DFT results

formula	symmetry	case	functional	remark	result
AgLiCl2	R-3m	(10-10) surface, 8.6 Å film	revTPSS	-	electron affinity (EA) 3.83 eV
Cd2MgS3	P3m1, No. 156	V_S[0] center (next to 1 Cd and 3 Mg), calculated in a cell of 24 atoms	r²SCAN	-	calculated largest energy gap near the Fermi level 1.991 eV; calculated HOMO-LUMO energy gap ΔEHL 1.991 eV
ZnCdO2	P4/mmm, No. 123	(110) face, 6.8 Å thick film	GGA-PBEsol	-	γ_surf 0.54 J m-2
Ba3Sr3GaBiO2	P-4m2	-	r2SCAN+rVV10	doubtful: the cell and its end members may not have kept one structure	alloy formation enthalpy from the P4/mmm parent compounds Ba6GaBiO2 and Sr6GaBiO2 19.69 meV per atom
WMoC	P2_1/c, No. 14	(001) face, 6.1 Å thick film	GGA-PBE	-	γ_surf 3.10 J m-2
InAl2As3	Imm2, No. 44	-	GGA-PBE	-	cell parameter a 4.151 Å; unit cell dimension b 12.45 Å; unit cell dimension c 5.875 Å
Mg2TiGeO6	R3, No. 146	-	rigid-ion Morse (force field)	-	bulk modulus B0 176 GPa
Zr6CN5	Cmmm, No. 65	-	GGA-PBEsol	-	mean atomic volume 11.9 Å³ per atom
In2Hf2O7	C2/m, No. 12	(010) face, 13.5 Å thick film	GGA-PBEsol	-	mean NN distance 1.982 Å; film thickness measured between the outermost atomic centers 12.65 Å; minimum nearest-neighbour distance 1.912 Å
Ta2V3Mn	R-3m, No. 166	Nb_V center, on 1 of 12 sublattice sites	GGA-PBEsol	-	substitutional energy 0.77 eV
InGa3Al2N6	P3m1, No. 156	V_Al[0] center (site 1 of 2), calculated in a cell of 36 atoms	GGA-PBE	doubtful: the moment doesn't fit the electron count, so bands are partly filled on this k-mesh	calculated largest energy gap near the Fermi level 0.645 eV; calculated HOMO-LUMO energy gap ΔEHL 0.000 eV
GeSi9	Cm, No. 8	Ge_Si[0] center (site 2 of 9), calculated in a cell of 30 atoms	HSE06@PBE	doubtful: the k-points may have missed a band edge, or a crossing of bands	calculated largest energy gap near the Fermi level 1.241 eV; calculated HOMO-LUMO energy gap ΔEHL 1.241 eV